crystal & system & theory & remark & ⁷¹Ga NMR quadrupolar coupling parameter C_Q [MHz] & electric field gradient asymmetry parameter \\
\hline
amorphous InGaZnO4 of low density (5.53 g/cm³) & Ga atom (with a share of the trapped electrons; neighbours O at 1.89, 1.91 and 1.94 Å; nearest metal Zn at 2.55 Å; 1.39 Å from the defect) at an O vacancy (charge 0; the missing O was bonded to 2 In, 1 Ga and 1 Zn; nearest metals Ga at 1.4 Å, Zn at 1.6 Å, In at 2.5 Å, In at 2.9 Å and Ga at 3.1 Å) & LAK on r²SCAN geometries & such values missed their lab check; a learned potential made the glass; the sign means little, as η is near 1 & 16.5 & 0.92 \\